Relaxed structures from a DFT study of interstitial Na at the Si core of the Frank partial of vacancy type in SiC (P63mc)

They can include metastable forms and reference structures, such as a clean host or a free molecule. Learned potentials proposed many of the starting structures, and made any amorphous part.

The defect in the dipole's cell (C360NaSi360, charge -1), relaxed in r2SCAN:
721
Lattice="15.9459 -19.0004 0.0069 16.0182 19.0004 0.1043 0 0 12.3107" pbc="T T T"
C 14.193 -6.486 0.044
Si 24.798 -8.04 0.065
C 19.475 -6.549 0.061
Si 15.978 -5.928 0.058
Si 21.228 -5.867 0.064
C 16.024 -4.059 0.087
C 21.236 -4.006 0.075
C 10.705 -3.707 0.06
Si 17.787 -3.436 0.087
Si 12.545 -3.335 0.09
C 17.861 -1.566 0.11
Si 16.125 -0.933 0.128
Si 21.322 -0.901 0.09
C 16.108 0.931 0.146
C 21.232 0.917 0.138
Si 19.518 1.545 0.13
C 8.986 2.865 0.114
C 14.288 3.411 0.142
C 19.487 3.419 0.113
Si 10.732 3.747 0.143
Si 21.255 3.968 0.103
Si 16.031 4.055 0.125
C 10.688 5.606 0.108
Si 7.119 5.747 0.064
C 21.279 5.84 0.091
C 16.01 5.93 0.106
Si 12.459 6.375 0.108
Si 17.774 6.566 0.097
C 7.128 7.654 0.063
C 12.469 8.254 0.091
C 17.77 8.46 0.084
Si 10.661 8.682 0.084
Si 15.995 9.074 0.085
C 10.663 10.564 0.068
C 12.685 -1.509 0.165
Si 10.976 -0.868 0.22
Si 14.379 1.551 0.177
C 11.037 0.92 0.277
Si 9.219 1.024 0.388
Si 6.356 0.229 1.224
C 7.997 -3.319 1.407
Si 4.46 -2.307 1.426
C 4.496 -0.358 1.354
Si 0.8 0.325 1.448
C 16.792 -16.75 1.486
C 18.623 -14.199 1.525
C 13.244 -14.026 1.518
Si 15.039 -13.481 1.524
Si 20.41 -13.518 1.549
C 15.047 -11.564 1.547
C 9.734 -11.096 1.527
Si 13.289 -10.818 1.542
C 7.945 -8.388 1.507
Si 11.513 -8.146 1.541
C 6.165 -5.677 1.481
Si 7.969 -5.226 1.465
C 2.632 -2.903 1.457
Si 24.137 -1.058 1.531
Si 27.235 0.606 1.533
C 6.351 2.285 1.48
Si 2.67 2.879 1.478
C 20.404 -11.588 1.573
Si 18.61 -10.995 1.562
C 18.597 -9.096 1.578
C 13.267 -8.926 1.556
C 23.924 -8.747 1.602
Si 16.829 -8.455 1.574
Si 22.115 -8.307 1.593
C 16.84 -6.567 1.595
C 22.111 -6.441 1.602
C 11.517 -6.263 1.556
Si 18.605 -5.936 1.602
Si 13.336 -5.83 1.585
Si 23.855 -5.716 1.602
C 18.638 -4.066 1.622
C 13.393 -3.981 1.625
C 23.815 -3.898 1.6
Si 15.177 -3.416 1.63
Si 20.387 -3.403 1.619
Si 9.815 -3.011 1.603
Si 25.449 -2.999 1.56
C 29.133 -2.95 1.583
C 20.477 -1.548 1.636
Si 18.72 -0.933 1.649
C 30.913 -0.303 1.576
C 25.287 0.474 1.552
C 27.384 2.554 1.595
Si 29.204 3.042 1.602
Si 8.038 3.308 1.628
C 22.098 3.347 1.642
Si 23.883 3.789 1.609
C 8.03 5.219 1.615
C 23.937 5.644 1.615
C 13.371 5.842 1.65
C 18.641 5.928 1.637
Si 25.756 6.003 1.621
Si 9.778 6.098 1.64
Si 15.127 6.535 1.643
Si 20.421 6.495 1.629
C 9.798 7.982 1.625
Si 7.983 8.375 1.604
C 15.124 8.422 1.627
C 20.419 8.384 1.619
Si 23.994 8.718 1.618
Si 13.331 8.94 1.626
Si 18.659 9.07 1.62
C 13.32 10.841 1.611
C 18.643 10.972 1.607
Si 11.51 11.3 1.606
Si 22.203 11.41 1.605
Si 16.861 11.629 1.607
C 11.495 13.217 1.599
C 16.844 13.553 1.594
Si 13.225 14.074 1.592
Si 18.642 14.171 1.585
Si 14.992 16.757 1.576
C 15.269 -1.553 1.668
Si 13.544 -0.914 1.7
C 13.557 0.928 1.728
C 18.667 0.927 1.668
Si 22.176 1.479 1.688
Si 16.943 1.561 1.68
C 11.675 3.323 1.692
C 16.89 3.439 1.664
Si 13.408 3.99 1.678
Si 18.643 4.049 1.652
C 9.946 -1.178 1.789
Si 11.822 1.508 1.789
C 8.76 -0.07 2.038
C 7.282 -0.562 2.609
Si 7.181 -2.512 2.902
Si 3.571 0.305 2.928
C 14.059 -16.677 3.034
Si 15.885 -16.09 3.032
Si 8.847 -7.851 3.045
C 8.831 -5.95 3.022
Si 5.314 -4.951 3.013
C 5.347 -3.005 2.974
C 1.728 -0.324 2.974
C 3.592 2.238 3.008
Si 5.407 2.908 3.029
C 15.923 -14.166 3.058
Si 17.719 -13.552 3.068
Si 12.388 -13.289 3.061
C 17.721 -11.634 3.095
C 12.389 -11.376 3.078
Si 15.946 -10.965 3.09
Si 21.265 -10.885 3.121
Si 10.638 -10.568 3.069
C 15.936 -9.071 3.107
C 21.251 -8.998 3.127
C 10.601 -8.675 3.075
Si 14.178 -8.363 3.101
Si 19.471 -8.434 3.122
Si 24.797 -8.039 3.143
C 14.193 -6.486 3.122
C 19.476 -6.548 3.139
C 24.794 -6.167 3.143
Si 15.978 -5.928 3.136
Si 21.23 -5.865 3.143
Si 10.659 -5.571 3.094
Si 26.515 -5.264 3.145
C 10.706 -3.707 3.138
Si 22.976 -3.309 3.147
C 26.476 -3.33 3.142
Si 28.242 -2.392 3.135
C 23.148 -1.418 3.146
Na 26.04 -1.035 3.128
C 28.129 -0.213 3.126
Si 29.991 0.371 3.122
Si 24.424 1.285 3.099
C 24.714 3.11 3.144
Si 26.543 3.336 3.147
C 5.387 4.872 3.08
Si 7.119 5.747 3.141
C 7.128 7.654 3.141
C 10.662 10.565 3.146
C 21.305 10.842 3.146
C 15.976 10.979 3.149
Si 14.178 11.548 3.148
Si 19.541 11.581 3.143
C 14.152 13.489 3.137
C 19.53 13.504 3.127
Si 15.934 14.185 3.131
C 15.912 16.116 3.118
Si 17.736 16.751 3.1
C 16.024 -4.059 3.164
C 21.242 -4.002 3.156
Si 17.788 -3.436 3.165
Si 12.545 -3.335 3.168
C 17.862 -1.566 3.188
C 12.685 -1.509 3.243
Si 16.125 -0.933 3.206
Si 21.335 -0.9 3.177
C 16.108 0.931 3.225
C 21.228 0.916 3.215
Si 19.516 1.544 3.207
C 8.986 2.865 3.191
C 14.288 3.411 3.219
C 19.488 3.418 3.191
Si 10.732 3.747 3.22
Si 21.256 3.967 3.181
Si 16.031 4.055 3.203
C 26.612 5.258 3.159
C 10.688 5.606 3.186
C 21.279 5.839 3.169
C 16.01 5.93 3.183
Si 23.078 6.319 3.157
Si 12.459 6.375 3.186
Si 17.774 6.566 3.175
C 23.078 8.2 3.156
C 12.468 8.254 3.169
C 17.77 8.46 3.161
Si 10.66 8.683 3.162
Si 21.324 8.948 3.156
Si 15.995 9.074 3.163
Si 10.976 -0.868 3.297
Si 14.38 1.551 3.255
C 11.037 0.92 3.354
Si 9.219 1.024 3.466
Si 6.356 0.229 4.302
C 4.496 -0.358 4.432
Si 7.969 -5.226 4.543
C 7.997 -3.319 4.485
C 2.632 -2.903 4.536
Si 4.46 -2.307 4.504
Si 0.801 0.326 4.528
C 16.793 -16.75 4.564
C 18.623 -14.199 4.603
C 13.245 -14.025 4.596
Si 15.04 -13.481 4.602
Si 20.41 -13.517 4.627
C 15.048 -11.564 4.625
C 9.734 -11.095 4.605
Si 18.61 -10.995 4.64
Si 13.289 -10.818 4.62
C 13.267 -8.926 4.634
C 7.945 -8.388 4.584
Si 11.513 -8.145 4.619
C 11.517 -6.263 4.633
C 6.165 -5.677 4.559
C 6.351 2.285 4.558
Si 2.67 2.879 4.556
C 20.404 -11.588 4.651
C 18.597 -9.096 4.656
C 23.924 -8.747 4.68
Si 16.829 -8.455 4.652
Si 22.115 -8.307 4.671
C 16.84 -6.567 4.673
C 22.111 -6.441 4.682
Si 18.605 -5.936 4.68
Si 13.337 -5.83 4.663
Si 23.856 -5.715 4.684
C 18.638 -4.066 4.7
C 13.393 -3.981 4.702
C 23.817 -3.897 4.691
Si 15.177 -3.416 4.708
Si 20.387 -3.403 4.7
Si 9.815 -3.011 4.68
Si 25.451 -2.995 4.726
C 29.133 -2.95 4.687
C 15.269 -1.553 4.745
C 20.478 -1.548 4.717
Si 24.14 -1.053 4.746
Si 18.721 -0.933 4.727
C 30.914 -0.303 4.658
C 25.293 0.479 4.665
Si 27.237 0.607 4.718
C 18.669 0.927 4.748
C 27.385 2.555 4.69
Si 29.205 3.043 4.684
Si 8.038 3.308 4.705
C 22.099 3.346 4.72
C 16.89 3.439 4.742
Si 23.884 3.789 4.692
Si 18.643 4.049 4.73
C 8.03 5.219 4.692
C 23.937 5.645 4.694
C 13.371 5.842 4.727
C 18.641 5.928 4.715
Si 25.756 6.004 4.701
Si 9.778 6.098 4.717
Si 15.127 6.535 4.72
Si 20.421 6.495 4.707
C 9.798 7.982 4.702
Si 7.983 8.375 4.682
C 15.124 8.422 4.705
C 20.419 8.384 4.696
Si 23.995 8.718 4.696
Si 13.331 8.94 4.705
Si 18.659 9.07 4.697
C 13.32 10.841 4.689
C 18.643 10.972 4.685
Si 11.51 11.3 4.684
Si 22.203 11.41 4.683
Si 16.861 11.629 4.685
C 11.495 13.218 4.677
C 16.844 13.553 4.672
Si 13.225 14.074 4.68
Si 18.642 14.171 4.663
Si 14.992 16.758 4.662
Si 13.544 -0.914 4.778
C 13.558 0.927 4.806
Si 22.183 1.477 4.757
Si 16.944 1.561 4.759
C 11.675 3.323 4.77
Si 13.408 3.99 4.755
C 9.945 -1.178 4.866
Si 11.822 1.508 4.867
C 8.76 -0.07 5.115
C 7.282 -0.562 5.687
Si 7.181 -2.512 5.98
Si 3.571 0.305 6.007
C 14.055 -16.685 6.113
Si 15.882 -16.094 6.111
C 15.921 -14.169 6.136
Si 17.718 -13.554 6.146
Si 12.387 -13.29 6.14
Si 10.638 -10.568 6.147
Si 8.847 -7.851 6.123
C 8.831 -5.95 6.099
Si 5.314 -4.951 6.09
C 5.347 -3.005 6.052
C 1.728 -0.325 6.053
C 3.592 2.238 6.086
Si 5.407 2.908 6.106
C 17.721 -11.635 6.173
C 12.389 -11.377 6.155
Si 15.945 -10.966 6.168
Si 21.265 -10.885 6.199
C 15.936 -9.071 6.185
C 21.251 -8.998 6.205
C 10.601 -8.675 6.152
Si 14.177 -8.363 6.179
Si 19.471 -8.434 6.2
Si 24.798 -8.04 6.221
C 14.193 -6.486 6.2
C 19.475 -6.549 6.217
C 24.798 -6.17 6.221
Si 15.978 -5.928 6.214
Si 21.229 -5.867 6.223
Si 10.659 -5.571 6.171
Si 26.521 -5.266 6.227
C 16.024 -4.059 6.242
C 21.237 -4.006 6.237
C 10.705 -3.707 6.216
Si 17.788 -3.435 6.243
Si 12.545 -3.335 6.245
Si 22.969 -3.32 6.239
C 26.49 -3.338 6.231
Si 28.162 -2.325 6.215
C 28.1 -0.256 6.214
Si 29.981 0.36 6.205
Si 24.459 1.27 6.194
C 24.714 3.106 6.224
Si 26.544 3.338 6.235
C 5.386 4.872 6.158
C 26.61 5.26 6.239
Si 7.119 5.747 6.219
C 21.279 5.839 6.246
Si 23.078 6.32 6.235
C 7.128 7.654 6.218
C 23.078 8.201 6.234
C 12.468 8.254 6.247
C 17.77 8.46 6.239
Si 10.661 8.682 6.24
Si 21.323 8.948 6.233
Si 15.995 9.074 6.24
C 10.663 10.564 6.224
C 21.305 10.843 6.223
C 15.976 10.979 6.227
Si 14.177 11.548 6.227
Si 19.541 11.581 6.221
C 14.152 13.488 6.219
C 19.53 13.504 6.204
Si 15.933 14.185 6.21
C 15.912 16.116 6.199
Si 17.735 16.75 6.18
C 17.862 -1.566 6.266
C 12.684 -1.51 6.32
C 23.118 -1.434 6.256
Si 16.125 -0.933 6.283
Si 21.324 -0.901 6.265
C 16.109 0.931 6.303
C 21.237 0.917 6.293
Si 19.522 1.544 6.285
Si 14.38 1.551 6.333
C 8.986 2.865 6.269
C 14.288 3.411 6.297
C 19.488 3.418 6.268
Si 10.732 3.747 6.298
Si 21.256 3.967 6.259
Si 16.031 4.055 6.28
C 10.688 5.606 6.263
C 16.01 5.93 6.261
Si 12.459 6.375 6.263
Si 17.774 6.566 6.253
Si 10.976 -0.868 6.375
C 11.036 0.92 6.432
Si 9.219 1.024 6.543
Si 6.356 0.229 7.38
C 4.496 -0.358 7.51
C 16.791 -16.752 7.642
C 6.165 -5.677 7.636
Si 7.969 -5.226 7.62
C 7.997 -3.319 7.563
C 2.632 -2.904 7.614
Si 4.46 -2.307 7.582
Si 0.798 0.324 7.606
C 6.351 2.285 7.635
Si 2.669 2.878 7.634
C 18.623 -14.199 7.681
C 13.241 -14.032 7.674
Si 15.036 -13.485 7.68
Si 20.409 -13.518 7.705
C 15.046 -11.566 7.702
C 20.403 -11.589 7.729
C 9.733 -11.095 7.683
Si 18.609 -10.995 7.718
Si 13.289 -10.819 7.698
C 18.597 -9.097 7.734
C 13.267 -8.926 7.711
Si 16.828 -8.455 7.73
C 7.945 -8.388 7.662
Si 22.117 -8.306 7.749
Si 11.513 -8.146 7.697
C 11.517 -6.263 7.711
Si 13.336 -5.83 7.741
C 30.911 -0.305 7.736
C 25.298 0.46 7.725
Si 27.196 0.532 7.75
C 16.844 13.553 7.75
Si 18.642 14.171 7.74
Si 14.977 16.758 7.737
C 23.924 -8.748 7.758
C 16.84 -6.567 7.75
C 22.115 -6.44 7.759
Si 18.605 -5.936 7.758
Si 23.863 -5.711 7.762
C 18.636 -4.066 7.778
C 13.392 -3.981 7.78
C 23.838 -3.895 7.765
Si 15.176 -3.416 7.786
Si 20.384 -3.403 7.779
Si 9.815 -3.011 7.758
Si 25.482 -2.96 7.767
C 29.113 -2.932 7.751
C 15.268 -1.553 7.822
C 20.47 -1.548 7.799
Si 24.215 -1.07 7.768
Si 18.718 -0.933 7.807
C 18.67 0.927 7.825
Si 22.191 1.481 7.841
Si 16.946 1.561 7.837
C 27.378 2.528 7.761
Si 29.193 3.03 7.761
Si 8.038 3.308 7.783
C 11.675 3.323 7.848
C 22.099 3.348 7.798
C 16.89 3.439 7.82
Si 23.884 3.789 7.769
Si 13.408 3.99 7.833
Si 18.643 4.049 7.807
C 8.03 5.219 7.77
C 23.937 5.645 7.772
C 13.371 5.842 7.805
C 18.641 5.928 7.793
Si 25.756 6.004 7.779
Si 9.778 6.098 7.795
Si 15.127 6.534 7.798
Si 20.421 6.495 7.784
C 9.798 7.982 7.78
Si 7.983 8.375 7.76
C 15.124 8.422 7.782
C 20.419 8.384 7.774
Si 23.995 8.719 7.774
Si 13.331 8.94 7.782
Si 18.659 9.07 7.775
C 13.32 10.84 7.767
C 18.643 10.972 7.763
Si 11.511 11.299 7.763
Si 22.203 11.41 7.76
Si 16.861 11.63 7.763
C 11.497 13.214 7.757
Si 13.218 14.089 7.754
C 9.946 -1.178 7.944
Si 13.543 -0.914 7.855
C 13.557 0.928 7.884
Si 11.822 1.508 7.944
C 8.76 -0.07 8.193
C 7.282 -0.562 8.764
C 5.347 -3.005 9.13
Si 7.181 -2.512 9.057
C 1.728 -0.325 9.13
Si 3.571 0.305 9.084
C 14.051 -16.689 9.19
Si 15.878 -16.097 9.188
C 15.92 -14.171 9.214
Si 17.716 -13.555 9.224
Si 12.385 -13.294 9.216
C 12.389 -11.378 9.233
Si 15.944 -10.967 9.246
Si 10.638 -10.568 9.224
C 10.601 -8.675 9.23
Si 8.847 -7.851 9.201
C 8.831 -5.95 9.177
Si 10.659 -5.571 9.249
Si 5.314 -4.951 9.168
Si 24.457 1.263 9.244
C 3.591 2.237 9.163
Si 5.407 2.908 9.184
C 5.386 4.871 9.236
C 17.72 -11.636 9.25
Si 21.265 -10.885 9.276
C 15.935 -9.072 9.263
C 21.251 -8.998 9.282
Si 14.177 -8.363 9.256
Si 19.472 -8.434 9.278
Si 24.799 -8.04 9.299
C 14.192 -6.486 9.278
C 19.477 -6.548 9.294
C 24.8 -6.171 9.299
Si 15.977 -5.928 9.291
Si 21.232 -5.865 9.299
Si 26.519 -5.259 9.3
C 16.022 -4.059 9.32
C 21.244 -4.003 9.312
C 10.705 -3.707 9.293
Si 17.785 -3.436 9.32
Si 12.545 -3.335 9.323
Si 22.982 -3.312 9.302
C 26.49 -3.331 9.299
Si 28.16 -2.323 9.291
C 17.857 -1.566 9.343
C 23.142 -1.425 9.3
Si 21.341 -0.901 9.333
C 28.086 -0.269 9.28
Si 29.97 0.356 9.278
C 8.986 2.865 9.347
C 24.713 3.101 9.299
Si 26.544 3.325 9.302
C 19.488 3.418 9.346
Si 21.256 3.968 9.336
C 26.609 5.255 9.315
C 10.688 5.606 9.341
Si 7.119 5.747 9.297
C 21.279 5.84 9.324
C 16.01 5.93 9.339
Si 23.078 6.32 9.312
Si 12.459 6.374 9.341
Si 17.774 6.566 9.33
C 7.128 7.654 9.296
C 23.078 8.201 9.312
C 12.469 8.253 9.324
C 17.769 8.461 9.316
Si 10.661 8.681 9.317
Si 21.323 8.948 9.311
Si 15.994 9.075 9.318
C 10.664 10.562 9.301
C 21.305 10.843 9.301
C 15.976 10.98 9.304
Si 14.176 11.551 9.303
Si 19.541 11.581 9.299
C 14.149 13.494 9.292
C 19.53 13.504 9.282
Si 15.931 14.187 9.287
C 15.907 16.116 9.274
Si 17.732 16.75 9.256
C 12.685 -1.51 9.398
Si 16.122 -0.933 9.361
C 16.108 0.931 9.38
C 21.24 0.917 9.371
Si 19.523 1.543 9.363
Si 14.379 1.551 9.41
C 14.288 3.411 9.374
Si 10.732 3.747 9.376
Si 16.031 4.055 9.358
Si 10.976 -0.868 9.452
C 11.036 0.92 9.509
Si 9.219 1.024 9.621
Si 6.356 0.229 10.457
C 7.997 -3.319 10.64
C 4.496 -0.358 10.587
C 16.791 -16.752 10.719
C 7.945 -8.388 10.74
C 6.165 -5.677 10.714
Si 7.969 -5.226 10.698
C 2.632 -2.904 10.69
Si 4.46 -2.307 10.659
Si 0.798 0.324 10.681
C 6.351 2.285 10.713
Si 2.669 2.878 10.711
C 18.623 -14.2 10.758
C 13.241 -14.032 10.751
Si 15.036 -13.485 10.757
Si 20.409 -13.518 10.782
C 15.046 -11.567 10.78
C 20.403 -11.589 10.806
C 9.733 -11.095 10.76
Si 18.609 -10.995 10.795
Si 13.288 -10.819 10.775
C 18.597 -9.097 10.81
C 13.267 -8.926 10.789
C 23.924 -8.748 10.835
Si 16.828 -8.455 10.807
Si 22.117 -8.306 10.826
Si 11.513 -8.146 10.775
C 16.84 -6.567 10.827
C 22.115 -6.44 10.836
C 11.517 -6.263 10.789
Si 18.605 -5.936 10.834
Si 13.336 -5.83 10.818
Si 23.862 -5.711 10.836
C 23.837 -3.895 10.838
Si 9.815 -3.011 10.836
Si 25.481 -2.96 10.832
C 29.113 -2.932 10.83
Si 24.214 -1.071 10.82
C 30.91 -0.305 10.809
C 25.293 0.461 10.794
Si 27.193 0.532 10.808
C 27.378 2.527 10.835
Si 29.192 3.03 10.836
Si 23.883 3.788 10.842
C 8.03 5.219 10.848
C 23.937 5.644 10.848
Si 7.983 8.374 10.837
C 13.32 10.84 10.844
C 18.643 10.972 10.84
Si 11.511 11.299 10.838
Si 22.203 11.41 10.838
Si 16.861 11.629 10.84
C 11.497 13.214 10.83
C 16.844 13.553 10.826
Si 13.218 14.089 10.829
Si 18.641 14.171 10.817
Si 14.977 16.757 10.812
C 18.635 -4.066 10.854
C 13.392 -3.981 10.858
Si 15.176 -3.416 10.863
Si 20.383 -3.403 10.85
C 15.268 -1.553 10.901
C 20.469 -1.548 10.865
Si 13.543 -0.914 10.934
Si 18.717 -0.933 10.879
C 18.669 0.927 10.901
Si 22.185 1.482 10.922
Si 16.944 1.561 10.913
Si 8.038 3.308 10.861
C 11.675 3.323 10.925
C 22.097 3.349 10.875
C 16.89 3.439 10.897
Si 13.408 3.99 10.911
Si 18.643 4.049 10.885
C 13.371 5.842 10.883
C 18.641 5.928 10.87
Si 25.756 6.004 10.853
Si 9.778 6.098 10.873
Si 15.127 6.534 10.876
Si 20.421 6.496 10.862
C 9.798 7.982 10.858
C 15.124 8.422 10.86
C 20.419 8.384 10.852
Si 23.994 8.719 10.851
Si 13.331 8.94 10.859
Si 18.659 9.07 10.853
C 9.946 -1.178 11.022
C 13.557 0.928 10.961
Si 11.822 1.508 11.022
C 8.76 -0.07 11.271
C 7.282 -0.562 11.842
Si 7.181 -2.512 12.135
Si 5.314 -4.951 12.246
C 5.347 -3.005 12.207
C 1.728 -0.325 12.206
Si 3.571 0.305 12.161
C 3.592 2.238 12.24
C 14.054 -16.686 12.266
Si 15.881 -16.095 12.264
C 15.921 -14.169 12.291
Si 17.717 -13.554 12.301
Si 12.387 -13.291 12.292
C 17.721 -11.635 12.328
C 12.389 -11.377 12.31
Si 15.945 -10.966 12.323
Si 10.638 -10.568 12.301
C 15.936 -9.071 12.34
C 10.601 -8.675 12.308
Si 14.177 -8.363 12.333
Si 8.847 -7.851 12.278
C 8.831 -5.951 12.255
Si 10.659 -5.571 12.327
C 23.114 -1.434 12.343
C 28.097 -0.256 12.347
Si 24.455 1.269 12.307
Si 5.407 2.908 12.261
C 5.386 4.872 12.313
C 15.912 16.115 12.348
Si 17.735 16.75 12.332
Si 21.265 -10.885 12.353
C 21.251 -8.998 12.359
Si 19.471 -8.435 12.355
C 24.798 -6.17 12.376
Si 26.521 -5.267 12.372
Si 22.967 -3.321 12.365
C 26.49 -3.339 12.366
Si 28.161 -2.325 12.366
Si 29.98 0.36 12.35
C 24.712 3.103 12.375
Si 26.542 3.337 12.369
C 26.61 5.259 12.39
Si 23.078 6.32 12.389
C 23.078 8.2 12.389
Si 21.323 8.948 12.389
C 21.305 10.842 12.379
C 15.976 10.979 12.382
Si 14.178 11.548 12.379
Si 19.541 11.581 12.376
C 14.152 13.488 12.366
C 19.53 13.504 12.359
Si 15.933 14.185 12.363
